DFT results

beta-ZrSi (Cmcm, no. 63) / DFT (r2SCAN) / longest Zr bond length in the first coordination shell: 2.911 angstrom